Calculated properties

PBEsol predicts that Ti4CO2N (P4/mmm) has a calculated electronic band gap of 0.0 eV.
HSE06 gives CdO4SnZn2 (Pmm2) a calculated electronic band gap of 0.9 eV.
r2SCAN gives Si3TiZr (Cmmm) a calculated electronic band gap of 0.0 eV.
LDA gives In3Se4 (R-3m) ([1-100] axis strained uniaxially by -1.2%) a calculated electronic band gap of 0.0 eV. Experimentally, In3Se4 (phase not stated) has an optical gap of 0.55 eV (approximate, self-doped n-type).